Computed values

| crystal | space group | system | method | remark | result |
|---|---|---|---|---|---|
| WSSe | - | two-dimensional (2D) nanosheet | hybrid DFT (HSE06) | doubtful | electron affinity 3.49 eV |
| ScPSe2Te2 | P-6m2 | - | LDA (VWN) | - | density of states within about 0.2 eV of the Fermi level 0.660 states/eV per atom |